Computed values

Nb$_{16}$C (niobium carbide) (P4/mmm), non-spin-polarized
functional: r2SCAN
density: 8.36 g/cm³
cohesive energy: 6.54 eV/atom
states at Fermi level: 1.218 per eV per atom